First-principles data

crystal; system; theory; remark; result
amorphous Ga-Zn mixed oxide with a molar Ga-to-Zn ratio of 2:1; O atom (neighbours Ga at 1.84 Å (which has 4 O), Ga at 1.85 Å (5 O), Zn at 2.09 Å (4 O)), defect-free, quenched sample 4, 1 eV broadening, energy scale calibrated to ZnO's measured peak; r²SCAN with a full core hole; "such values missed their lab check; a learned potential made the glass"; "onset of the O K-edge absorption (where the cross-section reaches 0.25 Mb) 532.46 eV; centroid of the O K-edge absorption (over 528 to 548 eV) 538.74 eV; peak energy of the O K-edge absorption (1st of 3 peaks) 535.2 eV; peak energy of the O K-edge absorption (2nd of 3 peaks) 539.4 eV; peak energy of the O K-edge absorption (3rd of 3 peaks) 545.5 eV"
amorphous Ga₂O₃ (a-Ga₂O₃); "O atom (of a hydroxyl; neighbours Ga at 1.96 Å (which has 5 O), Ga at 2.05 Å (6 O), Ga at 2.14 Å (5 O); H at 0.992 Å; 0.99 Å from the defect) at interstitial H (charge +1; as a hydroxyl; nearest metals Ga at 2.4 Å, Ga at 2.4 Å, Ga at 2.5 Å, Ga at 2.5 Å and Ga at 2.6 Å), 1 eV broadening, energy scale calibrated to ZnO's measured peak"; LAK with a full core hole on r²SCAN geometries; "such values missed their lab check; a learned potential made the glass"; "onset of the O K-edge absorption (where the cross-section reaches 0.25 Mb) 534.44 eV; centroid of the O K-edge absorption (over 528 to 548 eV) 540.04 eV; peak energy of the O K-edge absorption (1st of 3 peaks) 537.9 eV; peak energy of the O K-edge absorption (2nd of 3 peaks) 541.1 eV; peak energy of the O K-edge absorption (3rd of 3 peaks) 544.9 eV"
amorphous In-Ga mixed oxide with a molar In-to-Ga ratio of 1:2; "O atom (neighbours Ga at 1.82 Å (which has 4 O), In at 2.21 Å (7 O), In at 2.22 Å (5 O); 2.97 Å from the defect) at an O vacancy (charge 0; the missing O was bonded to 1 In and 2 Ga; nearest metals In at 1.7 Å, Ga at 1.8 Å, Ga at 2.8 Å, Ga at 3.1 Å and In at 3.3 Å), 1 eV broadening, energy scale calibrated to ZnO's measured peak"; LAK with a full core hole on r²SCAN geometries; "such values missed their lab check; a learned potential made the glass; includes a lasting rearrangement of the glass"; "onset of the O K-edge absorption (where the cross-section reaches 0.25 Mb) 531.68 eV; centroid of the O K-edge absorption (over 528 to 548 eV) 538.44 eV; peak energy of the O K-edge absorption (1st of 6 peaks) 533.3 eV; peak energy of the O K-edge absorption (2nd of 6 peaks) 535.1 eV; peak energy of the O K-edge absorption (3rd of 6 peaks) 537.0 eV; peak energy of the O K-edge absorption (4th of 6 peaks) 539.5 eV"
amorphous In-Ga oxide (In:Ga = 2:1); O atom (neighbours In at 2.05 Å (which has 6 O), In at 2.08 Å (6 O), In at 2.15 Å (6 O)), defect-free, quenched sample 6, 1 eV broadening, energy scale calibrated to ZnO's measured peak; r²SCAN with half a core hole; "such values missed their lab check; a learned potential made the glass"; "onset of the O K-edge absorption (where the cross-section reaches 0.25 Mb) 531.43 eV; centroid of the O K-edge absorption (over 528 to 548 eV) 538.40 eV; peak energy of the O K-edge absorption (1st of 3 peaks) 533.8 eV; peak energy of the O K-edge absorption (2nd of 3 peaks) 536.2 eV; peak energy of the O K-edge absorption (3rd of 3 peaks) 539.0 eV"